Calculated properties

Q: What does r2SCAN give for LaNiZn2Ga (space group P4/mmm)?
A: The interband ε2 (3 eV) is 12 and the interband ε2 (5 eV) is 7.8.